Calculated properties

Q: What does r2SCAN meta-GGA give for monoclinic Y4PdPS2 in P2/m?
A: The electrons per atom (filled shells, S 3p) is 4.7 and the band centre from the Fermi level (filled shells, S 3p) is -5.02 eV.

Task: estimate the r2SCAN meta-GGA result for rhombohedral Nb3Fe8Zn in R3m.
Answer: shear modulus 91.3 GPa, Young's modulus 229 GPa, Poisson ratio 0.26, density 8.23 g/cm³, hydrostatic bulk modulus 157 GPa and universal anisotropy index 0.23